DFT results

r2SCAN+rVV10 run on UCo [I2_13, No. 199], Co-site Ni (NiCo), 1 in 16 finished: theoretical highest occupied to lowest unoccupied eigenvalue gap = 0.000 eV
sX-LDA run on (010) Cs2NH5 surface [Cm, No. 8], 8.8 Å film finished: ionization potential (IP) = 3.67 eV
HSE06 run on ordered Mg0.5Zn0.5S [Cm, No. 8] finished: crystallographic density Dx = 3.001 g/cm³, ⟨dNN⟩ = 2.376 angstrom, cell length a = 12.75 angstrom, lattice constant b = 7.849 angstrom, c lattice constant = 9.321 angstrom, cell angle beta (conventional cell) = 133.1 °
r2SCAN run on (10-10) Hf6PdGa2 surface [P-62m, No. 189], 6.7 Å film finished: density of states within about 0.2 eV of the Fermi energy = 1.062 states/eV per atom
PBEsol run on La2Fe2CoPtB4 [C222] (remark: doubtful: it relaxed to a cell whose proportions differ from the given one's by over 8%) finished: bulk elastic modulus = 142 GPa
PBEsol run on Sc3Bi2Se [C2/m, No. 12], neutral Bi vacancy defect (VBi) (site 2 of 3), 36-atom cell finished: density of states within about 0.4 eV of the Fermi energy = 0.504 states/eV per atom
LDA run on ScCuOS [R-3m] finished: theoretical widest gap in the density of states around EF = 1.028 eV, theoretical highest occupied to lowest unoccupied eigenvalue gap = 1.028 eV
rVV10 run on ordered HfSe1.25Te0.75 [Pm, No. 6], atomically thin sheet, 2 layers finished: work function φ = 5.03 eV
SevenNet-l3i5 (machine-learned potential) run on MgPd6Ga8 [R-3, No. 148] finished: wavenumber of the lowest-lying optical phonon at the Brillouin zone centre (negative if imaginary) = 22.15 cm⁻¹
r2SCAN run on HfZrMo, (100)-oriented film, about 8 Å thick, with Ti for the outermost Zr finished: work function φ = 3.32 eV
r2SCAN+rVV10 run on Ra2IrNiO6 [Fm-3m, No. 225], Ni-site Cu (CuNi), 1 in 4 (remark: doubtful: the cell's symmetry or starting geometry may have kept it from a lower structure) finished: energy of substitution = 1.26 eV
HSE06 run on Tl2LiMnH6 [P-3m1, No. 164] finished: magnetic moment per atom = 0.20 Bohr magnetons per atom
PBEsol run on (110) TiNbSi4 surface [F222, No. 22], 4.1 Å film finished: surface energy = 2.17 J m⁻²
SevenNet-l3i5 (machine-learned potential) run on Y3C2 [R-3m, No. 166] finished: mean atomic volume = 21.4 Å^3/atom
HSE12 run on (010) FeCr2Se4 surface [C2/m, No. 12], 9.0 Å film finished: electron affinity = 4.86 eV
SG4 run on MgAgPdZn [Pmmm, No. 47] finished: density of states within about 0.4 eV of the Fermi energy = 0.350 states/eV per atom
LDA run on Ga2Al6P6BiSb [Cm, No. 8] finished: density of states within about 0.4 eV of the Fermi energy = 0.122 states/eV per atom
r2SCAN run on Cu2HgSnTe4 [I-42m, No. 121], Sn-site Ti (TiSn), 1 in 4 finished: theoretical highest occupied to lowest unoccupied eigenvalue gap = 0.161 eV
LDA run on TiWMo2Co12 [P-6m2, No. 187], Mo-site Re (ReMo), 1 in 6 finished: density of states within about 0.4 eV of the Fermi energy = 0.976 states/eV per atom
r2SCAN run on In2Ga2STe3 [R3m], neutral Te-on-In antisite (next to 3 S and 3 Te), 32-atom cell, from the pure elements (remark: doubtful) finished: E_f = 1.25 eV
HSE06 run on Fe2Co3 [I4/mmm, No. 139] finished: density of states within about 0.4 eV of the Fermi energy = 0.218 states/eV per atom, spin polarization near EF = -4.61 %, maximum atom-resolved spin moment = 3.216 μB
SevenNet-l3i5 (machine-learned potential) run on VNi [P4/nmm, No. 129], Ni-site Au (Au_Ni), 1 in 16 finished: energy of substitution = 0.80 eV
r2SCAN run on Sr2Au2Bi, (110) film, about 14 Å thick (on the ordered crystal's own axes), with La for the outermost Sr finished: density of states within about 0.2 eV of the Fermi energy = 0.420 states/eV per atom
PBEsol run on Ta2Ti3C5 [R-3m] finished: density of states within about 0.4 eV of the Fermi energy = 0.270 states/eV per atom
LDA run on CuCr2Se4 [I4_1/amd, No. 141], Cu-site Ga (GaCu), 1 in 4 (remark: doubtful: it includes the strain energy of another functional's geometry) finished: energy of substitution = -0.47 eV
TASK run on KFeAgF6 [C2, No. 5] finished: maximum atom-resolved spin moment = 4.343 μB
r2SCAN run on (110) TaNbSn surface [I4mm, No. 107], 12.4 Å film finished: ⟨dNN⟩ = 2.814 angstrom, geometric slab thickness excluding atomic radii = 10.67 angstrom, shortest nearest-neighbor distance = 2.721 angstrom
r2SCAN run on NbMoAg2Al4 [Pmm2] finished: cell length a = 3.861 angstrom, lattice constant b = 3.942 angstrom, c lattice constant = 8.482 angstrom
HSEsol run on ordered AlAs0.5Sb0.5 [Cm, No. 8] finished: density of states within about 0.4 eV of the Fermi energy = 0.242 states/eV per atom
HSE06 run on SrPd2ZnGa [I-4m2], neutral Pd vacancy, 25-atom cell, from the pure elements (remark: doubtful: it includes the strain energy of another functional's geometry) finished: E_f = 1.69 eV
PBEsol run on Ba2TiSnO6 [P4/mmm, No. 123] finished: bulk elastic modulus = 166 GPa
r2SCAN run on TaWGe [P31m, No. 157], Ta-site Mo (MoTa), 1 in 9 finished: energy of substitution = 0.92 eV